r²SCAN+rVV10 with HSE06 band edges run on orthorhombic P(010)/orthorhombic BeSiN2(010) heterostructure finished: valence band lineup (P measured from BeSiN2) = 2.22 eV, conduction band lineup (P measured from BeSiN2) = -3.89 eV
r²SCAN+rVV10 with HSE06 band edges run on monoclinic Y2MoO6(100)/hexagonal GaN(11-20) heterostructure finished: valence band lineup (Y2MoO6 measured from GaN) = -0.85 eV, conduction band lineup (Y2MoO6 measured from GaN) = -0.72 eV
r²SCAN+rVV10 with HSE06 band edges run on monoclinic LaNbO4(010)/tetragonal Si3Ge(112) [diamond structure (110)] heterostructure finished: valence band lineup (LaNbO4 measured from Si3Ge) = -4.13 eV, conduction band lineup (LaNbO4 measured from Si3Ge) = 0.31 eV
r²SCAN+rVV10 with HSE06 band edges run on orthorhombic ScAlN2(010) [wurtzite (10-10)]/monoclinic HfZrO4(001) [ferroelectric hafnia (100)] heterostructure finished: valence band lineup (ScAlN2 measured from HfZrO4) = 2.00 eV, conduction band lineup (ScAlN2 measured from HfZrO4) = 0.49 eV